Calculated properties

formula & system & method & Hirshfeld charge on the Fe atom [e] & Hirshfeld charge on each nitrosyl ligand [e] & Hirshfeld spin population on the Fe atom & Hirshfeld spin population on each nitrosyl ligand \\
\hline
gaseous Fe(NO)2⁻ & doublet, anion of: dinitrosyliron & ωB97X-D3(BJ) & -0.12 & -0.44 & -2.08 & 1.54 \\